DFT results

krypton (Fm-3m, No. 225), under an applied pressure of 1 GPa by rVV10 -> volume 37.4 A^3/atom
CoCu (Pm-3m, No. 221) by PET-OMat-S (machine-learned potential) -> volume 11.3 A^3/atom
UFe4Si4 (I4/m) by DFT-PBEsol (remark: not the ground state) -> volume 13.1 A^3/atom
V2CrMo (P4/mmm, No. 123) by MS-B86bl -> volume 13.3 A^3/atom
V5CoSi2 (P-4m2) by DFT (r2SCAN) -> volume 12.3 A^3/atom
MgAgCl3 (P2_1/m, No. 11) by DFT-PBEsol -> volume 23.0 A^3/atom
Sc3AsS3 (P2_1/m, No. 11) by PET-MAD-S 1.6 (machine-learned potential) -> volume 20.7 A^3/atom
Mo2NiCuAl4 (Amm2, No. 38) by PET-OMat-S (machine-learned potential) -> volume 14.0 A^3/atom
TaTiPtSe6 (Cm, No. 8), under an applied pressure of 2 GPa by rev-vdW-DF2 (remark: doubtful: this method may have relaxed the cell to another structure than the given one) -> volume 20.9 A^3/atom
MnCo3Ga2 (P-3m1, No. 164), under an applied pressure of 1.5 GPa by DFT (r2SCAN) -> volume 11.5 A^3/atom
TaRhCu2Ni2 (Imm2, No. 44) by hybrid DFT (HSE06) -> volume 12.3 A^3/atom
Mg2CdSnSe4 (Pmm2, No. 25) by WC -> volume 22.9 A^3/atom
ordered Cd0.75Zn0.25S (R-3m, No. 166), under an applied pressure of 8 GPa by DFT-PBEsol -> volume 17.4 A^3/atom
RhBO3 (R-3c) by DFT (LDA) -> volume 8.6 A^3/atom
SnSSe (P6_3mc, No. 186) by PET-OMat-S+D3(BJ) (machine-learned potential) -> volume 24.2 A^3/atom
TiAl7 (Fm-3m, No. 225), biaxially strained by +2% in the (001) plane by hybrid DFT (HSE06) -> volume 16.3 A^3/atom